First-principles data

beta-GaSe in P63/mmc, Sb-on-Se substitution (SbSe) | DD-RSH-CAM | acceptor ionization energy (1−/0) 0.48 eV | charge-state transition level (1−/0) under the CBM 1.72 eV
hexagonal tin niobium sulfide SnNb3S6 in P6322, (0001) facet, half a layer of Sn termination above 3 S | DFT-r2SCAN | directionally averaged tensile surface stress -0.1 N/m
SrS3 in Aea2, Cl on S's site, site 8b at 0.14 0.17 0.64 | r²SCAN+rVV10 with HSE06 band edges (remark: further charges may be stable) | full width at half maximum of the emission band at 300 K for electron capture at charge 0 0.40 eV
C14 HfFe2 in P63/mmc, (0001) surface, ending in half a plane of Hf over Fe | DFT-r2SCAN | work function 3.8 eV
α-AlF3, Ta interstitial (Ta_i), at the chemical potential limit most favorable to the defect | r²SCAN with HSE06 band edges | formation energy E_f of the defect with charge +4 for a Fermi level at the top of the valence band -12.36 eV | formation energy E_f of the defect with charge +3 for a Fermi level at the top of the valence band -9.18 eV | formation energy E_f of the defect with charge +2 for a Fermi level at the top of the valence band -4.39 eV | formation energy E_f of the defect with charge 0 for a Fermi level at the top of the valence band 9.94 eV | formation energy E_f of the defect with charge -1 for a Fermi level at the top of the valence band 19.19 eV | formation energy E_f of the defect with charge -2 for a Fermi level at the top of the valence band 28.57 eV
tetragonal magnesium gallium oxide MgGa2O4 in P4122, O self-interstitial (O_i) | r²SCAN with HSE06 band edges (remark: further charges may be stable) | charge-state transition level (0/1+) referenced to the VBM 1.46 eV | donor ionization energy (0/1+) 3.29 eV | acceptor ionization energy (1−/0) 4.04 eV | charge-state transition level (1−/0) under the CBM 0.71 eV | charge-state transition level (2−/1−) referenced to the VBM 4.06 eV | charge-state transition level (2−/1−) under the CBM 0.70 eV
Bi4Sb3Te in Pm, (100) surface, ending in SbTe0.5 (out of SbTe) over Bi | r²SCAN+rVV10 | work function 4.6 eV
hexagonal TiCuSn intermetallic in P63mc | DFT-r2SCAN | average volume per atom 17 Å³ per atom
rocksalt HLi, Cr-on-Li substitution (CrLi) | r²SCAN with HSE06 band edges | emission FWHM at 300 K for hole capture in charge state +1 0.71 eV
orthorhombic calcium niobium oxide CaNb2O4 in Pbcm, Ca–Nb antisite pair, charge: 0 | DFT-r2SCAN | antisite pair formation energy (nearby sites) 6.72 eV
triclinic Li2C6H4O8S2·2H2O in P-1, Cl-on-O substitution (ClO), site multiplicity 2, Wyckoff letter i, coordinates 0.11, 0.86, 0.65 | DFT-HSE06 | charge-state transition level (0/1+) referenced to the VBM 2.21 eV | donor ionization energy (0/1+) 1.97 eV | acceptor ionization energy (1−/0) 2.85 eV | charge-state transition level (1−/0) under the CBM 1.33 eV
orthorhombic hafnium selenide HfSe3 in Cmcm, (110) facet, Se termination above Se and Hf, from the bulk band edges | DFT-HSE06 | CBM depth below vacuum 4.5 eV
AgMg2AlS4 in I-42m, (110) surface, ending in AgAlS2 over S, from the bulk band edges | DFT-r2SCAN | IP 6.5 eV
arsenopyrite-type RuSbTe, (100) facet, Te termination above Ru | DFT-r2SCAN | calculated surface gap 0.00 eV
Nd3RuO7 in Amm2, (100) surface, ending in Nd2O3 over 2 O, from the bulk band edges | DFT-r2SCAN (remark: 4f levels left out) | CBM depth below vacuum 3.0 eV
orthorhombic O8PbSe2U in Pmc21, Nb-on-U substitution (NbU) | DD-RSH-CAM | charge-state transition level (1+/2+) referenced to the VBM 1.41 eV | charge-state transition level (1+/2+) under the CBM 3.97 eV | charge-state transition level (0/1+) referenced to the VBM 1.86 eV | donor ionization energy (0/1+) 3.52 eV | acceptor ionization energy (1−/0) 2.02 eV | charge-state transition level (1−/0) under the CBM 3.35 eV
tetragonal silver magnesium indium telluride AgMg2InTe4 in I-42m, missing Ag atom (VAg) | r²SCAN+rVV10 with HSE06 band edges (remark: further charges may be stable) | acceptor ionization energy (1−/0) 0.23 eV | charge-state transition level (1−/0) under the CBM 1.82 eV
monoclinic silver magnesium gallium selenide AgMgGaSe3 in Cm, vanadium-on-Mg substitution | r²SCAN+rVV10 with HSE06 band edges | charge-state transition level (0/1+) referenced to the VBM 0.68 eV | donor ionization energy (0/1+) 0.61 eV
PX-phase O3PbTi, missing Ti atom (VTi) | r²SCAN with HSE06 band edges | charge-state transition level (0/2+) referenced to the VBM 0.59 eV | charge-state transition level (0/2+) under the CBM 2.92 eV | charge-state transition level (2−/0) referenced to the VBM 1.31 eV | charge-state transition level (2−/0) under the CBM 2.20 eV | charge-state transition level (4−/2−) referenced to the VBM 1.98 eV | charge-state transition level (4−/2−) under the CBM 1.53 eV
β-Ga2O3, Ar interstitial (Ar_i), at the chemical potential limit most favorable to the defect | r²SCAN with HSE06 band edges (remark: further charges may be stable) | formation energy E_f of the defect with charge 0 for a Fermi level at the top of the valence band 6.74 eV
rhombohedral ordered ZnSe0.75S0.25 in R3m, N-on-Se substitution (NSe), site at 0 0 0.56, multiplicity 3, Wyckoff letter a | r²SCAN with HSE06 band edges | acceptor ionization energy (1−/0) 0.11 eV | charge-state transition level (1−/0) under the CBM 2.36 eV
PdO2 in Pnnm, (110) surface, ending in O over O and 2 Pd | DFT-r2SCAN | surface formation energy 1.2 J m-2
trigonal MoSSe in P-3m1 | r²SCAN+rVV10 | E_exfol 22.9 meV/Å^2 | layer exfoliation energy (ΔE_exf) 69 meV per atom | vacuum potential jump across the isolated layer 0.74 eV | layer height h from lowest to highest nucleus 3.21 Å
Ag3Sn2Ge3P6 in I-43m, (110) surface, ending in half a plane of Ag over Ag2Sn2P2 | DFT-r2SCAN | work function 4.4 eV